Computed values

r2SCAN + harmonic transition-state theory run on SiO2 on Si(110), Si dangling bond (backed by three Si, a centre of the Pb family) near the interface, 0.9 Å into the Si from interface 1, total charge 0, reaction: Si• + NH3 → Si-NH2 + H (remark: one path at one site in one model; the released atom ends up bonded, not free; an end point may not be fully relaxed; more than one step, with one saddle converged; only H's modes are counted; no tunnelling; not checked against measurements) finished: kinetic isotope effect on the reverse rate, hydrogen over deuterium (at 125 °C) = 2.7, kinetic isotope effect on the reverse rate, hydrogen over deuterium (at 400 °C) = 1.9
r2SCAN + harmonic transition-state theory run on O vacancy near the interface of SiO₂ on Si-strained Si₀.₇₅Ge₀.₂₅(001), 0.9 Å into the Si0.75Ge0.25 from interface 1, total charge 0, reaction: Si-Si + H2 → Si-H + H-Si (remark: one path at one site in one model; only H's modes are counted; no tunnelling; not checked against measurements) finished: kinetic isotope effect on the reverse rate, hydrogen over deuterium (at 125 °C) = 2.1, kinetic isotope effect on the reverse rate, hydrogen over deuterium (at 400 °C) = 1.7
r2SCAN + harmonic transition-state theory run on Si dangling bond back-bonded to three Si atoms near the interface of a Si(001)/SiO₂/HfO₂ stack, 0.6 Å into the Si from interface 4, the lower (001) face of Si against SiO2, total charge 0, reaction: Si-H → bare Si + H on a nearby anion (remark: one path at one site in one model; the products have a lower arrangement; only H's modes are counted; no tunnelling; the same calculation in HSE06 missed its lab check) finished: kinetic isotope effect on the reverse rate, hydrogen over deuterium (at 125 °C) = 1.0, kinetic isotope effect on the reverse rate, hydrogen over deuterium (at 400 °C) = 1.1